Simulation summary

SrRuF6 (space group P-1)
functional: r2SCAN and HSE06
static dielectric constant: 10